1. TiB2 in P6/mmm, (0001) surface, AlB2-type structure, 16.1 Å slab, relaxed in the 1×1 cell, cut between atomic planes 1.61 Å apart, with Ti outermost on one side and B on the other, on the side cut with B outermost, for the Ti atom 1.50 Å below the outermost atom: r²SCAN (remark: r2SCAN probably overstates the clean faces' magnetism) vertical shift from the bulk lattice site (positive towards the vacuum) 0.05 Å, in-plane shift Δr∥ from the bulk lattice site 0.00 Å, Bader effective charge Q 1.56 e, minimum Ti-B distance 2.303 Å, magnetic moment on the atom 0.00 Bohr magnetons
2. Mo in Im-3m, kink in the step along [-111] on the (211) surface, unreconstructed, from the vicinal (15 5 8) surface with kinks 8.1 Å apart and terraces 10.6 Å wide, for the Mo atom with 9 neighbours within 3.25 Å: PBEsol displacement u⊥ from the bulk lattice site (normal to the vicinal plane, positive outwards) -0.14 Å, average change from bulk in the lengths of bonds to neighboring atoms -2.0 %, occupied d-band center relative to the Fermi level -2.18 eV
3. Rh in Fm-3m, kink in the step along [011] on the (100) surface, unreconstructed, from the vicinal (11 -2 1) surface with kinks 8.0 Å apart and terraces 9.8 Å wide, mean over the Rh atoms with 10 neighbours within 3.20 Å: PBEsol displacement u⊥ from the bulk lattice site (normal to the vicinal plane, positive outwards) 0.03 Å, average change from bulk in the lengths of bonds to neighboring atoms -0.5 %, occupied d-band center relative to the Fermi level -2.75 eV
4. Ti in P63/mmc, (11-20) surface, 16.1 Å slab, relaxed in the 1×1 cell, cut between atomic planes 1.47 Å apart, for the Ti atom 1.40 Å below the outermost atom: r²SCAN (remark: a lower magnetic state may have been missed; in r2SCAN the structure is unstable, or nearly so, even before it's strained; r2SCAN probably overstates the clean faces' magnetism) vertical shift from the bulk lattice site (positive towards the vacuum) -0.05 Å, in-plane shift Δr∥ from the bulk lattice site 0.04 Å, d_min(Ti-Ti) 2.707 Å
5. tantalum monophosphide in I4_1md, no. 109, (001) surface, NbAs-type structure, 17.1 Å slab, relaxed in the 1×1 cell, cut between atomic planes 1.90 Å apart, with Ta outermost on one side and P on the other, on the side cut with P outermost, for the Ta atom 0.96 Å below the outermost atom: r²SCAN (remark: r2SCAN probably overstates the clean faces' magnetism; the clean faces are a reconstruction, which may need heat to form) vertical shift from the bulk lattice site (positive towards the vacuum) 0.02 Å, in-plane shift Δr∥ from the bulk lattice site 0.00 Å, Bader effective charge Q 1.48 e, minimum Ta-P distance 2.536 Å
6. Ti2AlC in P6_3/mmc, no. 194, (10-10) surface, MAX-phase structure, 15.9 Å slab, relaxed in the 1×1 cell, a corrugated cut whose sides interlock by 0.88 Å, with Al outermost on both sides, for the Al atom 2.37 Å below the outermost atom: r²SCAN (remark: r2SCAN probably overstates the clean faces' magnetism) vertical shift from the bulk lattice site (positive towards the vacuum) -0.14 Å, in-plane shift Δr∥ from the bulk lattice site 0.00 Å, Bader effective charge Q -0.74 e, d_min(Al-Al) 2.818 Å
7. SiC in P63mc, (10-10) surface, 6H polytype, 16.0 Å slab, relaxed in the 1×1 cell, a cut that shares one atomic plane's atoms between the two sides, with Si and C outermost on both sides, for the outermost C atom: r²SCAN (remark: may depend on the slab's thickness) vertical shift from the bulk lattice site (positive towards the vacuum) -0.10 Å, in-plane shift Δr∥ from the bulk lattice site 0.07 Å, Bader effective charge Q -2.52 e, minimum C-Si distance 1.716 Å, magnetic moment on the atom 0.01 Bohr magnetons
8. hafnium(IV) selenide in P-3m1, no. 164, (0001) surface, 1T polytype, 18.6 Å slab, relaxed in the 1×1 cell, cut between atomic planes 3.10 Å apart, with Se outermost on both sides, for the outermost Se atom: r2SCAN+rVV10 vertical shift from the bulk lattice site (positive towards the vacuum) 0.00 Å, in-plane shift Δr∥ from the bulk lattice site 0.00 Å, Bader effective charge Q -1.02 e, minimum Se-Hf distance 2.667 Å
9. cobalt metal in P6_3/mmc, no. 194, [0001]-oriented step edge on the (10-10) face, unreconstructed, terrace ending in a close pair of planes, one layer high, from the vicinal (4-1-30) surface with terraces 8.6 Å wide, second lowest-energy edge termination in PBEsol, whose least coordinated atom is Co with 5 neighbours, mean over the Co atoms with 9 neighbours within 2.92 Å: PBEsol displacement u⊥ from the bulk lattice site (normal to the vicinal plane, positive outwards) -0.01 Å, average change from bulk in the lengths of bonds to neighboring atoms -0.9 %, occupied d-band center relative to the Fermi level -2.07 eV, magnetic moment on the atom 1.68 Bohr magnetons
10. zirconium disilicide in Cmcm, no. 63, (010) surface, C49 structure, axes c < a < b, 22.3 Å slab, relaxed in the 1×1 cell, a cut that shares one atomic plane's atoms between the two sides, with Si outermost on both sides, for the outermost Si atom: r²SCAN vertical shift from the bulk lattice site (positive towards the vacuum) -0.73 Å, in-plane shift Δr∥ from the bulk lattice site 1.84 Å, Bader effective charge Q -0.42 e, d_min(Si-Si) 2.297 Å
11. HfSi2 in Cmcm, (110) surface, C49 structure, axes c < a < b, 17.7 Å slab, relaxed in the 1×1 cell, cut between atomic planes 0.70 Å apart, with Si outermost on both sides, on one of the slab's two faces, for the Si atom 2.38 Å below the outermost atom: r²SCAN (remark: r2SCAN probably overstates the clean faces' magnetism; may depend on the slab's thickness; the slab may have begun to change phase, so it may depend on the thickness) vertical shift from the bulk lattice site (positive towards the vacuum) 0.01 Å, in-plane shift Δr∥ from the bulk lattice site 0.05 Å, Bader effective charge Q -0.99 e, d_min(Si-Si) 2.391 Å, magnetic moment on the atom 0.00 Bohr magnetons
12. Cu in Fm-3m, kink in the step along [1-10] on the (110) surface, unreconstructed, from the vicinal (10 11 -2) surface with kinks 10.1 Å apart and terraces 9.4 Å wide, for the Cu atom with 8 neighbours within 3.03 Å: PBEsol displacement u⊥ from the bulk lattice site (normal to the vicinal plane, positive outwards) -0.04 Å, average change from bulk in the lengths of bonds to neighboring atoms -1.0 %, occupied d-band center relative to the Fermi level -2.48 eV